First-principles data

MACE-MPA-0 (machine-learned potential) run on Ga1 In1 O7 Zn4 [No. 194], +2.4% biaxial (0001) strain at constant perpendicular cell length finished: strain energy per atom = 13.00 meV atom⁻¹, average of the two in-plane principal stresses (tension taken as positive) = 6.657 GPa
r2SCAN run on Hf1 Pt1 S8 Sn2 [No. 12], biaxial ε∥ = -3%, (100) plane finished: strain energy per atom = 10.79 meV atom⁻¹, average of the two in-plane principal stresses (tension taken as positive) = -2.713 GPa
r2SCAN+D3(BJ)-ATM run on As1 Cd1 P1 Sn1 [No. 24], biaxial ε∥ = -1%, (100) plane finished: strain energy per atom = 1.342 meV atom⁻¹, average of the two in-plane principal stresses (tension taken as positive) = -0.817 GPa
r2SCAN-L run on Al1 N2 Sc1 [No. 166], biaxial ε∥ = +3%, (0001) plane finished: strain energy per atom = 28.56 meV atom⁻¹, average of the two in-plane principal stresses (tension taken as positive) = 15.38 GPa
PBEsol run on Al2 As1 In2 P1 Sb2 [No. 8], under uniaxial strain of -0.5% in the [100] direction finished: strain energy per atom = 0.195 meV atom⁻¹, uniaxial stress (+ tensile, − compressive) = -0.451 GPa
PET-MAD-S 1.6 (machine-learned potential) run on As1 Ga3 N2 [No. 156], +2% biaxial (10-10) strain at constant perpendicular cell length finished: strain energy per atom = 10.67 meV atom⁻¹, average of the two in-plane principal stresses (tension taken as positive) = 5.565 GPa
PET-OMat-S (machine-learned potential) run on Cd5 Se1 Te4 [No. 160], biaxial ε∥ = -3%, (0001) plane finished: strain energy per atom = 13.45 meV atom⁻¹, average of the two in-plane principal stresses (tension taken as positive) = -2.106 GPa
MACE-MPA-0 (machine-learned potential) run on As1 Nb8 P7 [No. 35], +1.6% biaxial (010) strain at constant perpendicular cell length finished: strain energy per atom = 10.39 meV atom⁻¹, average of the two in-plane principal stresses (tension taken as positive) = 6.238 GPa
revTPSS run on K1 La1 S2 [No. 166], under uniaxial strain of -1.5% in the [1-100] direction finished: strain energy per atom = 1.388 meV atom⁻¹, uniaxial stress (+ tensile, − compressive) = -0.974 GPa
SG4 run on C3 Ca3 Se1 [No. 187], under uniaxial strain of -1.5% in the [0001] direction finished: strain energy per atom = 1.710 meV atom⁻¹, uniaxial stress (+ tensile, − compressive) = -1.878 GPa
MACE-MPA-0 (machine-learned potential) run on Eu2 Fe1 H6 [No. 225], +1% biaxial (001) strain at constant perpendicular cell length finished: strain energy per atom = 1.085 meV atom⁻¹, average of the two in-plane principal stresses (tension taken as positive) = 1.616 GPa
LDA run on Ba3 Nb2 O9 Sr1 [No. 164], biaxial ε∥ = -2.4%, (0001) plane finished: strain energy per atom = 11.19 meV atom⁻¹, average of the two in-plane principal stresses (tension taken as positive) = -5.158 GPa
SevenNet-0 (machine-learned potential) run on Cu1 F6 Ge1 [No. 2], biaxial ε∥ = -1%, (001) plane finished: strain energy per atom = 0.283 meV atom⁻¹, average of the two in-plane principal stresses (tension taken as positive) = -0.368 GPa
SevenNet-0 (machine-learned potential) run on Mg2 S4 Te1 Zn3 [No. 160], biaxial ε∥ = -1.5%, (0001) plane finished: strain energy per atom = 3.482 meV atom⁻¹, average of the two in-plane principal stresses (tension taken as positive) = -1.630 GPa
r2SCAN+D3(BJ)-ATM run on cubic perovskite SrTiO3, shear strain of +1.12% between the [110] and [001] directions finished: strain energy per atom = 0.575 meV atom⁻¹, shear stress τ = 1.382 GPa
rigid-ion Morse (force field) run on rutile GeO2, under uniaxial strain of -0.8% in the [001] direction finished: strain energy per atom = 0.905 meV atom⁻¹, uniaxial stress (+ tensile, − compressive) = -3.861 GPa